When a surface Al atom (bonded to 3 O, and to I of the adsorbate; 0.5 Å above the adsorbate-free surface's top heavy atom) beside reacted HfI4 (split into HfI3 (on Al and O) and I (on Al)) on clean α-Al₂O₃(0001) (at a coverage of 0.73/nm²) is calculated with r2SCAN ΔSCF on r2SCAN+rVV10 geometries (remark: its lab check passed, but had no case like this; other products may be lower), the Al 2p3/2 CLS relative to the substrate component is -0.91 eV, the initial-state component of the Al 2p3/2 binding energy shift with respect to the substrate line is -0.91 eV and the Al 2p3/2 final-state shift vs. the substrate line is 0.00 eV.
When a surface Al atom (bonded to 6 Ru and 3 Al, and to 2 C and Ru of the adsorbate; 0.1 Å below the adsorbate-free surface's top heavy atom) beside intact adsorbed tricarbonyl(2,3-dimethylbutadiene)ruthenium on pristine RuAl(110) (at a coverage of 1.00/nm²) is calculated with r2SCAN ΔSCF on r2SCAN+rVV10 geometries (remark: its lab check passed, but had no case like this; at best metastable, as a reacted form is lower), the Al 2p3/2 CLS relative to the substrate component is 0.76 eV, the initial-state component of the Al 2p3/2 binding energy shift with respect to the substrate line is 0.75 eV and the Al 2p3/2 final-state shift vs. the substrate line is 0.01 eV.
We ran PBEsol ΔSCF on r2SCAN+rVV10 geometries on a surface Al atom (bonded to 6 Ni and 3 Al, and to F of the adsorbate; 0.1 Å above the adsorbate-free surface's top heavy atom) beside reacted WF6 (split into F5W (on Al and Ni) and F (on Al)) on pristine NiAl(110) (at a coverage of 1.08/nm²) (remark: its lab check passed, but had no case like this; other products may be lower) and found that its Al 2p3/2 CLS relative to the substrate component is 0.47 eV.
When a surface Al atom (bonded to 3 N, and to Cl of the adsorbate; 1.7 Å below the adsorbate-free surface's top heavy atom; one of 2 alike) beside intact adsorbed HfCl4 on AlN(0001) with 0.75 F per top-layer Al atom (at a coverage of 1.00/nm²) is calculated with r2SCAN ΔSCF on r2SCAN+rVV10 geometries (remark: its lab check passed, but had no case like this; the slab has an unscreened polarization field; the slab's own field lowers the top's lines by roughly 0.55 eV against the substrate's; a bond of the surface opens), the Al 2p3/2 CLS relative to the substrate component is 0.32 eV and the initial-state component of the Al 2p3/2 binding energy shift with respect to the substrate line is 0.25 eV.